{"formula": "low quartz (O2Si)", "case": "(C_O–Cu_i) defect complex, q = +2, S = 1/2, approximately C1 symmetry", "xc": "DFT-HSE06", "remark": "may be spin-contaminated", "net unpaired spin on all carbon atoms combined [electrons]": 1.29, "net unpaired spin on all copper atoms combined [electrons]": -0.43, "net unpaired spin on all oxygen atoms combined [electrons]": 0.09, "net unpaired spin on all silicon atoms combined [electrons]": 0.04}
{"formula": "4H-CSi", "sg": "P6_3mc, #186", "case": "(P_C–O_i) defect complex, 4H polytype, carbon k site, 0 charge state, spin-1/2, approximate point group C1", "xc": "PBEsol on HSE06 geometries", "remark": "this charge is never the stable one; probably depends on the cell's size; sensitive to the k-mesh", "net unpaired spin on all carbon atoms combined [electrons]": 0.30, "net unpaired spin on all oxygen atoms combined [electrons]": 0.02, "net unpaired spin on all phosphorus atoms combined [electrons]": 0.06, "net unpaired spin on all silicon atoms combined [electrons]": 0.63}